First-principles data

Calculations on an O atom (bonded to 1 In and 3 Zn; 3.33 Å from the defect) at an O vacancy holding one H (charge +1; as H on metal; the missing O was bonded to 3 In and 1 Zn; nearest metals Zn at 2.1 Å, In at 2.1 Å, In at 2.6 Å, In at 3.1 Å and In at 3.2 Å) in amorphous InZnO_x (In/Zn = 1/2) with HSE06 on r2SCAN geometries (remark: such values missed their lab check; a learned potential made the glass) yield a ¹⁷O quadrupolar coupling constant C_Q of -2.34 MHz.
Calculations on an O atom (neighbours Ga at 1.83 Å (which has 4 O), Ga at 1.89 Å (3 O), Ga at 1.91 Å (5 O); 2.71 Å from the defect) at an O vacancy holding one H (charge 0; as H on metal; the missing O was bonded to 3 Ga; nearest metals Ga at 1.7 Å, Ga at 2.0 Å, Ga at 2.1 Å, Ga at 3.4 Å and Ga at 3.6 Å) in amorphous oxide with a metal composition of In:Ga:Zn = 1:3:2 with r2SCAN (remark: not checked against measurements; a learned potential made the glass; this form is never the stable one in HSE06) yield an isotropic ¹⁷O hyperfine constant a_iso of -39.6 MHz, a principal ¹⁷O HFCC (smallest in magnitude) of -32.1 MHz, an intermediate-magnitude principal value of the ¹⁷O hyperfine tensor of -32.4 MHz and a largest-magnitude principal component of the oxygen-17 hyperfine interaction of -54.2 MHz.
With RPBE//r2SCAN+rVV10, we obtain for the reaction Zr* + 4 F* + 2 Ga(NMe2)3(g) → Zr vacancy + ZrF2(NMe2)2(g) + 2 GaF(NMe2)2(g) at a top Zr atom (originally bonded to 6 F) on β-ZrF4(100) slab (periodic surface cell, 1.54 nm² in area) (remark: r2SCAN+rVV10 missed its lab check on which materials etch) a ΔE_overall per atom removed of 1.31 eV.
With LAK on r2SCAN geometries, we obtain for a Zn atom (bonded to 4 O; to 5 O without the defect; 2.45 Å from the defect) at an O vacancy holding one H (charge -1; as H on metal; the missing O was bonded to 1 In and 3 Zn; nearest metals Zn at 1.8 Å, Zn at 2.1 Å, In at 2.2 Å, Zn at 2.4 Å and Zn at 3.3 Å) in amorphous InZnO_x (In/Zn = 1/1) (remark: such values missed their lab check; a learned potential made the glass; it may ionize in a larger cell; metals trap two of the electrons, and in HSE06 such forms are almost never as stable as charge +1) a ⁶⁷Zn quadrupole coupling constant (C_Q) of 25.0 MHz.
Calculations on Mg_In at the inversion domain boundary with the IDB* structure on the (10-10) plane in InN (P6_3mc) (q = -1) with r2SCAN (remark: not checked against measurements) yield a segregation energy at the site closest to the fault plane (negative = bound) of -0.060 eV.
Calculations on a Cl atom (bonded to Hf, and to 2 Mo of the surface) of intact adsorbed HfCl4 on Mo(110)-(2×1) with 0.5 ML of O in threefold hollow sites (adsorption density 0.89 nm⁻²) with PBEsol ΔSCF on r2SCAN+rVV10 geometries (remark: not checked against measurements; at best metastable, as a reacted form is lower) yield a Cl 2p3/2 CLS vs. Hf-bonded Cl in gas-phase HfCl4 (WF of the adsorbate-free surface added) of -2.02 eV.
Calculations on gaseous InHCl2 (name: dichlorohydridoindium) with ωB97X-D3(BJ) yield an In–H separation of 1.689 Å, an In–Cl distance (center to ligand) of 2.304 Å, a Cl–In–Cl angle of 112 deg and an angle between the In–Cl and In–H bonds of 124 deg.
Calculations on Gd on Ge's site in alpha-GeTe (R3m) with DD-RSH-CAM + a hydrogenic model with r2SCAN's band mass (remark: spin-orbit coupling matters here, and is left out; this method missed its lab check; 4f levels left out) yield an ε(0/+1) − Ev of 0.55 eV and an Ec − ε(0/+1) of 0.00 eV.
Calculations on the etch step (*O)SiF3 + CF4(g) → *OCF3 + SiF4(g) (CF4 breaking the last Si-O back bond; once the site has reacted with 2 HF) on α-cristobalite SiO2(101) slab terminated by 4.9 single Si–OH groups per nm² of surface (simulation box with 1.63 nm² in-plane area) with HSE06-D3(BJ)//r2SCAN+rVV10 (remark: r2SCAN+rVV10 missed its lab check on barriers) yield an intrinsic activation barrier (referenced to the adsorbed reactants) of 3.30 eV, a ΔETS vs. isolated reactants of 3.16 eV, an E(TS) − E(adsorbed products) of 3.19 eV and an effective activation energy Ea,eff (largest rise from any state to any subsequent state, desorption included) of 3.30 eV.
With HSE06 on r2SCAN geometries, we obtain for an O atom (bonded to 3 In; to 4 In without the defect; 2.40 Å from the defect) at an O vacancy holding one H (charge +1; as H on metal; the missing O was bonded to 3 In and 1 Ga; nearest metals Ga at 1.9 Å, In at 2.2 Å, In at 2.4 Å, In at 2.6 Å and Zn at 3.3 Å) in amorphous InGaZnO4 of low density (5.53 g/cm³) (remark: such values missed their lab check; a learned potential made the glass; includes a lasting rearrangement of the glass; the sign means little, as η is near 1) a ¹⁷O quadrupolar coupling constant C_Q of 4.76 MHz.
With r2SCAN-D4/SMD//B3LYP-D4, we obtain for the HF-promoted aqueous hydrolysis of SiH3-Cl at the Si-Cl bond (associative pathway, 3 additional explicit waters, etchant concentration 1 mol/L) (remark: this method missed its lab check) a free energy of the pre-reaction complex with respect to the isolated reactants at 25 °C of 21.4 kJ mol⁻¹, a Gibbs free energy change for forming the intermediate adduct from the separated reactants at 25 °C of 22.9 kJ mol⁻¹, a Gibbs free energy ΔG at 25 °C of the second transition state, involving cleavage of the Si–Cl bond and 4 hydrogen transfers, referenced to infinitely separated reactants of 22.9 kJ mol⁻¹ and a G(product complex) − G(separated reactants) at 25 °C of -5.9 kJ mol⁻¹.
Calculations on Cl at the Σ3 (111)[1-10] symmetric tilt grain boundary in fcc Rh (one solute atom per 0.75 nm²) with PBEsol (remark: the same calculation in r2SCAN missed its lab check) yield an E_seg at the most favorable segregation site, relative to a substitutional site in bulk Rh (negative if bound) of -0.11 eV.